Q: What does r2SCAN give for a C vacancy defect in 4H-silicon carbide (quasi-cubic C site, spin moment 0 μB in charge state 0 and 1 μB in charge state -1) (remark: one charge is never the lowest (negative U); this method missed its lab check)?
A: The transition level ε(0/-1) measured from the VBM is 2.27 eV and the transition level ε(0/-1) measured down from the CBM is 0.33 eV.